With r²SCAN with HSE06 band edges, we obtain for Ti on Si's site in ZrSiO4 [I41/amd] (remark: such peaks were too low in GaN; this method missed its lab check on levels) an emission peak if radiative (hole capture at charge -1) of 4.73 eV.

Calculations on an erbium substitutional on aluminum (ErAl) in α-AlF₃ with r²SCAN with HSE06 band edges + a polaron self-interaction correction (remark: such peaks were too low in GaN) yield an emission peak if radiative (electron capture at charge +1) of 6.08 eV.

Calculations on ruthenium in an interstitial position (Ruᵢ) in ordered Mg₀.₂₅Zn₀.₇₅Se [No. 215] (an ordered alloy) with r²SCAN with HSE06 band edges (remark: a lower state may be missing; such peaks were too low in GaN) yield an emission peak if radiative (electron capture at charge +2) of 1.13 eV.

Calculations on cobalt in an interstitial position (Coᵢ) in 1T-HfS₂ with r²SCAN+rVV10 with HSE06 band edges (remark: a lower state may be missing; such peaks were too low in GaN) yield an emission peak if radiative (electron capture at charge +2) of 0.96 eV.

With r²SCAN with HSE06 band edges, we obtain for silicon in an interstitial position (Siᵢ) in ordered In₀.₅Al₀.₅P [No. 115] (remark: a lower state may be missing; such peaks were too low in GaN) an emission peak if radiative (electron capture at charge +1) of 0.75 eV.

Calculations on a chlorine substitutional on carbon (ClC) in B₄C [No. 8] (on the 2a site with 4 B neighbours at a mean 1.56 Å) with r²SCAN with HSE06 band edges (remark: an unsure finite-size correction; such peaks were too low in GaN) yield an emission peak if radiative (electron capture at charge +3) of 1.82 eV.

With r²SCAN+rVV10 with HSE06 band edges, we obtain for interstitial Ti in Mg3CdTe4 [P-43m] (an ordered alloy) (remark: a lower state may be missing; such peaks were too low in GaN) an emission peak if radiative (electron capture at charge +2) of 1.25 eV.

Calculations on iron in an interstitial position (Feᵢ) in ferroelectric LiNbO₃ [No. 161] with r²SCAN with HSE06 band edges (remark: a lower state may be missing; the guest may have taken a host atom's site; such peaks were too low in GaN) yield an emission peak if radiative (hole capture at charge +2) of 2.47 eV.

Calculations on Pd on Ga's site in zinc-blende GaP [F-43m] with r²SCAN with HSE06 band edges (remark: such peaks were too low in GaN) yield an emission peak if radiative (electron capture at charge 0) of 1.36 eV.

Calculations on a lithium substitutional on magnesium (LiMg) in ordered Mg₀.₅Zn₀.₅Se [No. 115] (an ordered alloy) with r²SCAN+rVV10 with HSE06 band edges + a polaron self-interaction correction (remark: a charge may not be stable; such peaks were too low in GaN; this method missed its lab check on levels) yield an emission peak if radiative (electron capture at charge 0) of 1.87 eV.

Calculations on an erbium substitutional on silicon (ErSi) in CN₄Si₂ [No. 41] with r²SCAN with HSE06 band edges + a polaron self-interaction correction (remark: such peaks were too low in GaN; this method missed its lab check on levels) yield an emission peak if radiative (electron capture at charge 0) of 3.70 eV.

Calculations on Pb on Al's site in ScAl7N8 [Cm] (an ordered alloy, on the 2a site with 4 N neighbours at a mean 1.91 Å) with r²SCAN with HSE06 band edges (remark: such peaks were too low in GaN; this method missed its lab check on levels) yield an emission peak if radiative (hole capture at charge 0) of 2.24 eV.

Calculations on Si on Pb's site in PbZrO3 [Pbam] (on the 4g site with 4 O neighbours at a mean 2.50 Å) with r²SCAN with HSE06 band edges (remark: a lower state may be missing; such peaks were too low in GaN) yield an emission peak if radiative (hole capture at charge 0) of 1.36 eV.

With r²SCAN with HSE06 band edges, we obtain for Au on Zr's site in Pb2ZrTiO6 [R3m] (remark: such peaks were too low in GaN) an emission peak if radiative (electron capture at charge +1) of 1.29 eV.

With r²SCAN with HSE06 band edges, we obtain for a rhenium substitutional on gallium (ReGa) in ordered Ga₀.₂₅Al₀.₇₅P [No. 215] (an ordered alloy) (remark: such peaks were too low in GaN) an emission peak if radiative (electron capture at charge +1) of 1.25 eV.

With r²SCAN with HSE06 band edges, we obtain for interstitial Pt in rutile MgF2 [P42/mnm] (remark: a lower state may be missing; such peaks were too low in GaN) an emission peak if radiative (hole capture at charge 0) of 2.96 eV.

With r²SCAN+rVV10 with HSE06 band edges, we obtain for a gold substitutional on antimony (AuSb) in stibnite (S₃Sb₂) (on the 4c site with 6 S neighbours at a mean 2.84 Å) (remark: such peaks were too low in GaN) an emission peak if radiative (electron capture at charge 0) of 0.61 eV.

Calculations on a rhodium substitutional on aluminum (RhAl) in ordered Ga₀.₈₇₅Al₀.₁₂₅As [No. 216] (an ordered alloy) with r²SCAN with HSE06 band edges (remark: a lower state may be missing; such peaks were too low in GaN) yield an emission peak if radiative (hole capture at charge -1) of 0.77 eV.

Calculations on a tin substitutional on selenium (SnSe) in ordered GeSe₀.₇₅S₀.₂₅ [No. 2] (an ordered alloy, on the 2i site with 3 Ge neighbours at a mean 2.57 Å) with r²SCAN+rVV10 with HSE06 band edges (remark: a charge may not be stable; a lower state may be missing; such peaks were too low in GaN) yield an emission peak if radiative (hole capture at charge -1) of 0.57 eV.

Calculations on a silicon substitutional on oxygen (SiO) in cubic La₂O₃ with r²SCAN with HSE06 band edges (remark: an unsure finite-size correction; such peaks were too low in GaN) yield an emission peak if radiative (electron capture at charge +6) of 1.82 eV.

Calculations on interstitial Au in monoclinic As2Se3 [P21/c] with r²SCAN+rVV10 with HSE06 band edges (remark: a lower state may be missing; such peaks were too low in GaN) yield an emission peak if radiative (hole capture at charge -1) of 0.68 eV.

Calculations on tantalum in an interstitial position (Taᵢ) in Al₂MgO₄ spinel with r²SCAN with HSE06 band edges (remark: a lower state may be missing; an unsure finite-size correction; such peaks were too low in GaN) yield an emission peak if radiative (hole capture at charge +3) of 2.30 eV.

With r²SCAN with HSE06 band edges, we obtain for Ce on Nb's site in B-Nb2O5 [C2/c] (remark: such peaks were too low in GaN; not checked against measurements) an emission peak if radiative (electron capture at charge 0) of 2.04 eV.